According to HSE06, LaIrCoO6 in P312 has a maximum local spin moment of 1.534 μB.